First-principles data

r²SCAN run on BaHfN2 [P4/nmm] finished: shear modulus = 44.9 GPa, Young's modulus = 119 GPa
r2SCAN+rVV10 run on LiVIr2 [#225] finished: shear modulus = 134 GPa, Young's modulus = 342 GPa
r²SCAN run on Cu3Se2 [#74] finished: shear modulus = 21 GPa, Young's modulus = 57 GPa
r2SCAN+rVV10 run on Ba3NF3 [#148] finished: shear modulus = 17 GPa, Young's modulus = 46 GPa
r2SCAN+rVV10 run on MgHgSn2P4 [#82] finished: shear modulus = 30 GPa, Young's modulus = 79 GPa
r²SCAN run on Fe3NiAl4 [#123] finished: shear modulus = 93 GPa, Young's modulus = 226 GPa
r²SCAN run on HfTiO4 (hafnium titanate) [#29] finished: shear modulus = 75 GPa, Young's modulus = 194 GPa
r²SCAN run on Lu2MnMo2O12 [#60] finished: shear modulus = 19 GPa, Young's modulus = 44 GPa
r2SCAN+rVV10 run on K6Ba6In5AlP12 [P21212] finished: shear modulus = 13 GPa, Young's modulus = 35 GPa
r2SCAN+U run on Cu(HSO4)2 (copper(II) hydrogen sulfate) [#14] finished: shear modulus = 18 GPa, Young's modulus = 45 GPa
r2SCAN+rVV10 run on Cu4Mg3TeO8 [#166] finished: shear modulus = 53 GPa, Young's modulus = 140 GPa
r2SCAN+rVV10 run on MgZnS2 [#122] finished: shear modulus = 26 GPa, Young's modulus = 70 GPa
r²SCAN run on Co4Ge3As [P-1] finished: shear modulus = 96 GPa, Young's modulus = 241 GPa
r2SCAN+rVV10 run on KCuTe [#194] finished: shear modulus = 23 GPa, Young's modulus = 56 GPa
r²SCAN run on zinc-blende cadmium sulphide [#216] finished: shear modulus = 17 GPa, Young's modulus = 47 GPa [observed: CdS (P63mc): Young's modulus = 42 GPa; CdS (hexagonal, P63mc): shear modulus = 15 GPa (polycrystal, 293 K)]
r2SCAN+rVV10 run on BiB2Se4 [#126] finished: shear modulus = 28 GPa, Young's modulus = 67 GPa